Computed values

Crystal & Symmetry & System & Functional & a [Å] & Length of lattice vector b [Å] & Lattice parameter c [Å] & Average distance from the dopant site to its 2 nearest neighbors [Å] & Volumetric strain based on volume per atom [%] \\
\hline
ZrI₂Cl & No. 38 & S replacing I (site 2 of 3), 1 of 16 replaced & r²SCAN+D3(BJ) & 6.358 & 12.35 & 7.305 & 2.428 & -1.101 \\